Simulation summary

NaLi2IrH6 (P-3m1) was studied in SevenNet-0 (machine-learned potential), where its lowest q = 0 optical phonon frequency ν_opt (minus sign if imaginary) equals -230.6 1/cm.

BaIr2Ga5 (#71) was studied in PET-OMAD-S (machine-learned potential), where its lowest q = 0 optical phonon frequency ν_opt (minus sign if imaginary) equals -49.59 1/cm.